First-principles data

Q: What does r2SCAN molecular dynamics give for one impact of a neutral 50 eV Ar atom on bare (100) face of Si with tilted dimers in p(2×2) periodicity (incident along the normal, aimed at a point 0.1 Å from the middle of the widest gap between the top atoms, on a line that passes 2.00 Å from Si 1.4 Å below the top and 0.10 Å from Si 2.7 Å below the top, slab at 0 K, depths below the host's highest atom, negative above it) (remark: one trajectory, not a mean)?
A: The total kinetic energy of the slab atoms after 26.6 fs is 12.55 eV, the total kinetic energy of the slab atoms after 29.8 fs is 31.15 eV, the total kinetic energy of the slab atoms after 177.4 fs is 5.56 eV, the total kinetic energy of the slab atoms after 345.4 fs is 3.59 eV, the total kinetic energy of the slab atoms after 495.4 fs is 2.72 eV and the total kinetic energy of the slab atoms after 609.4 fs is 2.11 eV.

Q: What does r2SCAN molecular dynamics give for one impact of a neutral 6.8 eV Xe atom on clean Pt(111) (target at 0 K, bombarded at 30° to the normal, line of incidence 1.27 and 1.59 Å from two Pt atoms in the top surface plane, depth zero at the highest host atom, negative on the vacuum side) (remark: one trajectory, not a mean)?
A: The total kinetic energy of the slab atoms after 1.3 fs is 0.00 eV, the total kinetic energy of the slab atoms after 24 fs is 0.00 eV, the total kinetic energy of the slab atoms after 44.4 fs is 0.00 eV, the total kinetic energy of the slab atoms after 65 fs is 0.00 eV, the total kinetic energy of the slab atoms after 86.9 fs is 0.11 eV and the total kinetic energy of the slab atoms after 103.1 fs is 0.97 eV.

Q: What does r2SCAN molecular dynamics give for one impact of a neutral 8 eV He atom on clean W(100) (incidence along the surface normal, impact parameters of 1.21 Å and 1.58 Å with respect to two first-layer W atoms, surface temperature 0 K, depth counted downward from the top host atom) (remark: one trajectory, not a mean)?
A: The total kinetic energy of the slab atoms after 0.7 fs is 0.00 eV, the total kinetic energy of the slab atoms after 4 fs is 0.00 eV, the total kinetic energy of the slab atoms after 7.4 fs is 0.00 eV, the total kinetic energy of the slab atoms after 10.9 fs is 0.00 eV, the total kinetic energy of the slab atoms after 16.1 fs is 0.08 eV and the total kinetic energy of the slab atoms after 20.4 fs is 0.35 eV.

Task: estimate the r2SCAN molecular dynamics result for one impact of a neutral 15 eV Ar atom on fluorinated monoclinic HfO2(-111) with 18.3 × 10¹⁴ F atoms/cm² (incident along the normal, aimed at a point 0.1 Å from the highest atom, which is F, on a line that passes 0.08 Å from F 1.8 Å above the top and 0.69 Å from Hf at the top, slab at 0 K, depths below the host's highest atom, negative above it) (remark: the total energy wasn't well conserved; one trajectory, not a mean).
Answer: total kinetic energy of the slab atoms after 108.1 fs 5.86 eV and total kinetic energy of the slab atoms after 150.1 fs 5.00 eV

Q: What does r2SCAN molecular dynamics give for one impact of a neutral 14 eV Ar atom on graphite(0001) (incident at 45° from the normal, on a line that passes 1.26 Å from C at the top and 0.43 Å from C at the top, slab at 0 K, depths below the host's highest atom, negative above it) (remark: one trajectory, not a mean)?
A: The total kinetic energy of the slab atoms after 1.3 fs is 0.00 eV, the total kinetic energy of the slab atoms after 9.2 fs is 0.00 eV, the total kinetic energy of the slab atoms after 17.2 fs is 0.02 eV, the total kinetic energy of the slab atoms after 25.6 fs is 0.34 eV, the total kinetic energy of the slab atoms after 33.1 fs is 1.55 eV and the total kinetic energy of the slab atoms after 35.2 fs is 2.00 eV.

Q: What does r2SCAN molecular dynamics give for one impact of a neutral 5 eV H atom on bare Cu(111) (incident along the normal, on a line that passes 0.71 Å from Cu at the top and 1.90 Å from Cu at the top, slab at 0 K, depths below the host's highest atom, negative above it) (remark: the total energy wasn't well conserved; one trajectory, not a mean; leaves out the loss to the electrons, which may be larger)?
A: The total kinetic energy of the slab atoms after 9.8 fs is 0.14 eV, the total kinetic energy of the slab atoms after 11.7 fs is 0.17 eV, the total kinetic energy of the slab atoms after 13.5 fs is 0.19 eV, the total kinetic energy of the slab atoms after 15.9 fs is 0.26 eV, the total kinetic energy of the slab atoms after 17.9 fs is 0.35 eV and the total kinetic energy of the slab atoms after 19.6 fs is 0.33 eV.

Q: What does r2SCAN molecular dynamics give for one impact of a neutral 50 eV Ar atom on Si3N4 (amorphous, rearranged, with NH2 and NH) (projectile launched perpendicular to the surface, aimed to miss nitrogen 4.2 Å deep by 1.12 Å and silicon 5.2 Å deep by 0.41 Å, 0 K substrate, depths taken from the highest host atom, negative above it) (remark: one trajectory, not a mean; a learned potential made the glass)?
A: The total kinetic energy of the slab atoms after 0.8 fs is 0.00 eV, the total kinetic energy of the slab atoms after 5 fs is 0.00 eV, the total kinetic energy of the slab atoms after 9.2 fs is 0.01 eV, the total kinetic energy of the slab atoms after 13.4 fs is 0.04 eV, the total kinetic energy of the slab atoms after 17.6 fs is 0.09 eV and the total kinetic energy of the slab atoms after 21.9 fs is 0.12 eV.

Q: What does r2SCAN molecular dynamics give for one impact of a neutral 15 eV Ar atom on monolayer of MoS2 (incident along the normal, aimed at a point 0.1 Å from the highest atom, which is S, on a line that passes 0.10 Å from S at the top and 1.73 Å from Mo 1.6 Å below the top, slab at 0 K, depths below the host's highest atom, negative above it) (remark: one trajectory, not a mean)?
A: The total kinetic energy of the slab atoms after 94.8 fs is 3.43 eV, the total kinetic energy of the slab atoms after 124.6 fs is 5.43 eV, the total kinetic energy of the slab atoms after 150 fs is 7.18 eV, the total kinetic energy of the slab atoms after 190.5 fs is 6.20 eV and the total kinetic energy of the slab atoms after 317.8 fs is 5.30 eV.

Task: estimate the r2SCAN molecular dynamics result for one impact of a neutral 5 eV H atom on rearranged form of amorphous SiO2 with F (projectile launched perpendicular to the surface, aimed to miss fluorine 1.4 Å deep by 0.56 Å and silicon 2.3 Å deep by 0.92 Å, 0 K substrate, depths taken from the highest host atom, negative above it) (remark: one trajectory, not a mean; a learned potential made the glass).
Answer: total kinetic energy of the slab atoms after 13 fs 0.59 eV, total kinetic energy of the slab atoms after 15.3 fs 0.54 eV, total kinetic energy of the slab atoms after 22 fs 0.39 eV, total kinetic energy of the slab atoms after 29.2 fs 0.55 eV, total kinetic energy of the slab atoms after 37.5 fs 0.45 eV and total kinetic energy of the slab atoms after 46.2 fs 0.87 eV

Q: What does r2SCAN molecular dynamics give for one impact of a neutral 15 eV Ar atom on clean Mo(110) (normal incidence, aimed 0.1 Å from the topmost Mo atom, impact parameters 0.10 Å to top-layer Mo and 1.47 Å to Mo lying 2.1 Å below the top, slab temperature 0 K, depth measured from the topmost host atom (negative above it)) (remark: one trajectory, not a mean)?
A: The total kinetic energy of the slab atoms after 69.6 fs is 5.05 eV, the total kinetic energy of the slab atoms after 83.6 fs is 4.93 eV, the total kinetic energy of the slab atoms after 124.3 fs is 3.05 eV and the total kinetic energy of the slab atoms after 292.3 fs is 3.92 eV.

Task: estimate the r2SCAN molecular dynamics result for one impact of a neutral 5 eV F atom on clean Ru(0001) (normal incidence, aimed 0.1 Å from the topmost Ru atom, impact parameters 0.10 Å to top-layer Ru and 1.48 Å to Ru lying 2.0 Å below the top, slab temperature 0 K, depth measured from the topmost host atom (negative above it)) (remark: the total energy wasn't well conserved; one trajectory, not a mean).
Answer: total kinetic energy of the slab atoms after 82.4 fs 1.45 eV